DFT results

AuIn2 intermetallic in I4/mcm, no. 140 by optB86b-vdW → formation energy per atom -0.15 eV/atom; vs experiment: AuIn2 (Fm-3m): formation enthalpy = -18 kcal/mol (298.15 K)
SnSi5 (tin silicide) in I-4m2, no. 119 by PET-OMAD-S (machine-learned potential) → formation energy per atom 0.08 eV/atom
ordered ZnZr0.5Ti0.5 in P4mm, no. 99 by r2SCAN → formation energy per atom -0.16 eV/atom
ordered WTiS3.5Se0.5 in P3m1, no. 156 by HSE06+D3(BJ) → formation energy per atom -1.16 eV/atom
LiBS2 in I-42d by SevenNet-0+D3(BJ) (machine-learned potential) → formation energy per atom -0.93 eV/atom
GaIn2As2Sb in I-4m2 by PET-OMAD-S (machine-learned potential) → formation energy per atom -0.15 eV/atom
Ni5GeSi in P4/mmm, no. 123 by r2SCAN → formation energy per atom -0.32 eV/atom
ordered MgZr0.5Ti0.5O3 in C2/m, no. 12 by AM05 (remark: doubtful: it includes the strain energy of another functional's geometry) → formation energy per atom -2.97 eV/atom
ordered InP0.8Sb0.2 in I-4m2, no. 119 by PET-OMAD-S (machine-learned potential) → formation energy per atom -0.15 eV/atom
RaCd2Bi2 intermetallic in P-3m1, no. 164 by HSE06 → formation energy per atom -0.50 eV/atom
V2CN in P3m1, no. 156 by PBEsol → formation energy per atom -0.85 eV/atom
Ta2W2Ti in C2/m by HSE06 → formation energy per atom 0.00 eV/atom
HfNb3AuIn in P1 by BLYP (remark: doubtful: it includes the strain energy of another functional's geometry) → formation energy per atom -0.06 eV/atom
Ir3SnPb2 intermetallic in R32, no. 155 by SCAN+rVV10 → formation energy per atom 0.13 eV/atom
Ru3Pd3Ge2Si in Amm2 by HSE06 (remark: doubtful: it includes the strain energy of another functional's geometry) → formation energy per atom -0.39 eV/atom
ZrNbBi intermetallic in I4/mmm, no. 139 by PET-OMat-S (machine-learned potential) → formation energy per atom -0.17 eV/atom